Calculated properties

rev-vdW-DF2 run on MnI2 [P-3m1], at 8 GPa (remark: not the ground state) finished: lowest optical phonon frequency at Γ (imaginary shown as negative) = 88.12 cm^-1
MACE-MPA-0 (machine-learned potential) run on cobalt dichloride, 2D sheet, uniaxial strain of +1% in the sheet plane, transverse to the shortest primitive vector finished: lowest optical phonon frequency at Γ (imaginary shown as negative) = 143.3 cm^-1
DFT-PBEsol run on cubic zirconium oxide, external pressure of 4 GPa finished: lowest optical phonon frequency at Γ (imaginary shown as negative) = 264.7 cm^-1
DFT-r2SCAN run on PbHgS2 [P-4m2] finished: lowest optical phonon frequency at Γ (imaginary shown as negative) = 14.37 cm^-1
MACE-MPA-0 (machine-learned potential) run on Ga3LuO6 [Cm] finished: lowest optical phonon frequency at Γ (imaginary shown as negative) = 69.05 cm^-1
PET-OMAD-S (machine-learned potential) run on NbTaMo2 [P4/mmm] finished: lowest optical phonon frequency at Γ (imaginary shown as negative) = 110.6 cm^-1
SevenNet-0 (machine-learned potential) run on Y6ScInN8 [C2/m] finished: lowest optical phonon frequency at Γ (imaginary shown as negative) = 87.57 cm^-1
PET-MAD-S 1.6 (machine-learned potential) run on half-Heusler MgAuSn [F-43m], external pressure of 4.5 GPa finished: lowest optical phonon frequency at Γ (imaginary shown as negative) = 148.1 cm^-1